Simulation summary

1. AuAl<sub>2</sub> [Fm-3m], Cd in solid solution, Δμ<sub>i</sub> ≤ 0 and vacancy E<sub>f</sub> ≥ 0 as the only bounds on the rich limits, no limits from other compounds: PBEsol on r²SCAN geometries (remark: the same calculation in r2SCAN missed its lab check) equilibrium E<sub>a</sub> for Al-vacancy-assisted diffusion from the ground-state site, Au-rich 2.16 eV, Q (V_Al mechanism, equilibrium, Al-rich, from the most stable site) 2.83 eV